{"compound": "α-cristobalite SiO2(101) slab bearing 4.9 single silanols (≡Si-OH) per square nanometer of surface", "system": "band of the Hf-O stretch of OH bonded to Hf (mixed with the bend of OH bonded to Hf; the lower in wavenumber of 2 such; 2 modes per cell) at the reacting site before the step Hf-O-H* + HfCl4 → Hf-O-HfCl3* + HCl (earlier: HfCl4 binds at O-H and loses Cl as HCl, then H2O replaces the grafted group's Cl with OH, releasing HCl (three times)), 1.6 nm² cell", "method": "DFT-PBEsol", "remark": "not checked against measurements; rough, from few k-points", "infrared intensity per cell, sum of the two in-plane polarizations [km/mol]": 440}